Calculated properties

harmonic transition-state theory on rev-vdW-DF2 run on reaction (Cp)* → cyclo[CCHCHCHCH]* + H* on Al/Cu-terminated θ-CuAl2(101) (remark: this method missed its lab check on barriers) finished: log10 of the forward rate constant in s⁻¹ at 200 °C = -0.9, log10 of the forward rate constant in s⁻¹ at 300 °C = 1.6, log10 of the forward rate constant in s⁻¹ at 400 °C = 3.3, log10 of the backward rate constant in site⁻¹ s⁻¹ at 300 °C and unit coverages = 3.7
DFT-PBEsol run on grain-boundary diffusion of Si along the (112̄1)[11̄00] symmetric tilt boundary of hcp Ru (remark: the same calculation in r2SCAN missed its lab check) finished: E_m of the substitutional Si–Ru vacancy pair along [11̄00] = 1.39 eV, E_m of the substitutional Si–Ru vacancy pair along [112̄6̄] = 1.49 eV
HSE06 ΔSCF on r2SCAN+rVV10 geometries run on pristine β-Ga₂O₃(010), surface Ga atom (bonded to 4 O; 0.1 Å below the adsorbate-free surface's top heavy atom; one of 2 alike) beside reacted SiHMe3 (split into C3H9Si (on O) and H (on Ga)), adsorbed at an areal density of 0.73/nm² (remark: its lab check passed, but had no case like this; the surface is metastable, as it has a lower form; other products may be lower) finished: XPS chemical shift of Ga 2p3/2 from the substrate component = 0.05 eV
DFT-r2SCAN run on amorphous Ga-Zn oxide (Ga:Zn = 2:1), Zn atom (bonded to 4 O; 3.13 Å from the defect) at interstitial H (charge +1; as a hydroxyl; nearest metals Ga at 2.4 Å, Ga at 2.4 Å, Ga at 2.6 Å, Ga at 2.9 Å and Ga at 2.9 Å) (remark: such values missed their lab check; a learned potential made the glass; includes a lasting rearrangement of the glass) finished: C_Q(⁶⁷Zn) = -35.8 MHz, asymmetry parameter of the nuclear quadrupole interaction = 0.89
DFT-PBEsol run on Ni1 Si1 (No. 62), random distribution of Zn on the Si sublattice, 3.1 defects per 100 lattice sites, i.e. 6% of the Si sublattice finished: closest Zn···Zn contact = 2.59 Å, minimum Zn–Si nearest-neighbor distance = 2.55 Å, minimum Zn–Ni nearest-neighbor distance = 2.35 Å, closest Si···Si contact = 2.57 Å, minimum Si–Ni nearest-neighbor distance = 2.20 Å, closest Ni···Ni contact = 2.49 Å
PBEsol on r2SCAN geometries run on Al1 C1 V2 (No. 194), vacancy-mediated migration of Ta, on the Al sublattice, in a pair with one Al vacancy (remark: the same calculation in r2SCAN missed its lab check; diffusion in real samples may be far faster) finished: Q with thermal equilibrium vacancies (relative to bulk Al) = 4.13 eV
DFT (LDA) run on monoclinic (P21/c) HfO₂ with La on 6.25% of cation sites and H on 3.12% of anion sites, zero external stress, random alloy modelled by one Hf₃₀La₂O₆₂H₂ SQS (remark: not checked against measurements) finished: average high-frequency dielectric constant ε_∞ = 5.01
HSE06 on r2SCAN geometries run on amorphous indium gallium oxide with an atomic In:Ga ratio of 1:5, Ga atom (bonded to 4 O at 1.82 to 1.93 Å), undefected host, quenched structure no. 7 (remark: such values missed their lab check; a learned potential made the glass; the sign means little, as η is near 1) finished: ⁷¹Ga quadrupolar coupling constant C_Q = 22.8 MHz
DFT-HSE06 run on rhombohedral BaTiO₃, Niᵢ defect finished: d_min(Ni–O), q = +3 = 1.77 Å, d_min(Ni–O), q = +2 = 1.86 Å, d_min(Ni–O), q = +1 = 2.00 Å, d_min(Ni–O), q = 0 = 2.01 Å
r2SCAN+rVV10 run on β-Si₃N₄(0001) surface with 6.0 NH₂ groups and 6.0 NH groups per nm², etch step (*N)2SiF2 + CHF3(g) → (*N)SiF3 + *N(CHF2) (CHF3 breaking the Si-N back bond; once the site has reacted with 1 HF; the site also has a dative bond to *NH2), lateral cell size: 1.50 nm² (remark: so low a frequency is only rough) finished: lower limit on the imaginary-mode frequency ν_i at the saddle point = 188 cm-1
r2SCAN with a full core hole run on amorphous oxide with a metal composition of In:Ga:Zn = 3:1:1, O atom (of a hydroxyl; neighbours Ga at 1.92 Å (which has 6 O), Zn at 2.03 Å (5 O), In at 2.59 Å (6 O); H at 0.984 Å; 0.98 Å from the defect) at interstitial H (charge +1; as a hydroxyl; nearest metals Ga at 2.4 Å, Zn at 2.4 Å, Zn at 2.7 Å, In at 3.0 Å and In at 3.2 Å), broadened by 1 eV, energy scale aligned to the experimental peak of ZnO (remark: not checked against measurements; a learned potential made the glass) finished: σ_peak (O K-edge absorption, 1st of 2 peaks) = 1.40 Mb, cross section at the 2nd of 2 maxima in the O K-edge NEXAFS = 0.94 Mb
DFT-HSE06 run on anatase TiO2 (I41/amd), Cr on Ti's site, net spin 1 μB at charge +1 and 2 μB at charge 0 (remark: such energies were too low in their lab check) finished: vertical emission energy for radiative electron capture at charge state +1 = 1.13 eV, vertical optical ionization energy, electron to the conduction band, initial charge state 0 = 3.50 eV